MgPd<sub>4</sub>Zn<sub>2</sub>Ga (P4/mmm, #123) was studied in r²SCAN+SOC, where its density of states within about 0.4 eV of the Fermi energy equals 0.298 states/eV per atom. Within GGA-PBEsol, Nb-site Hf in NbVF<sub>6</sub> (Fm-3m, #225) (1 in 4) (remark: not the ground state) is found to have a density of states within about 0.4 eV of the Fermi energy of 0.584 states/eV per atom, a spin polarisation of the electronic states near the Fermi level of -26.54 %, a total magnetization of the cell of 8.998 μB and a largest local spin magnetic moment μ<sub>spin</sub> of 2.142 μB.